Simulation summary

Crystal; Space group; System; Theory; Remark; Result
Sc3Zr; -; slab model of the (0001) surface, ~8 Å thick, outermost Sc replaced by Lu; r2SCAN; -; density of states within about 0.2 eV of the Fermi level 1.410 states/eV per atom
MgTl2SiSe4; I-42m, no. 121; -; PET-MAD-S 1.6 (machine-learned potential); -; bulk modulus 28 GPa
LaPd4ZnAl2; R-3m, no. 166; neutral La antisite on the Al site (LaAl), 32 atoms/cell; HSE06; -; density of states within about 0.4 eV of the Fermi level 0.360 states/eV per atom
SrCuAs; P6_3/mmc, no. 194; Cu-site Pd (PdCu), 1/8 substitution; PBEsol; -; substitution energy -0.59 eV
Ag5Ga4; I4/mmm; -; HSE06; -; theoretical band gap 0.00 eV
MgIn2SeSTe2; P1, no. 1; -; r2SCAN; -; formation energy -0.79 eV per atom
TlMo2O2Cl7; P-1, no. 2; Mo-site Sc (ScMo) (5-fold site), 1/8 substitution; DD-RSH-CAM; doubtful: the result may have an error that comes from the set-up or the analysis; largest spin moment on one atom 0.802 μB
AuAg2; I4/mmm; neutral Ag-on-Au antisite, 27-atom cell; mBEEF; -; density of states within about 0.4 eV of the Fermi level 0.269 states/eV per atom